PBE0 run on rhombohedral YGaO3 (R3c) (remark: doubtful: it includes the strain energy of another functional's geometry) finished: energy of mixing ΔE_mix (reference states: Y2O3 and Ga2O3, both in space group R-3c) = 7.428 meV per atom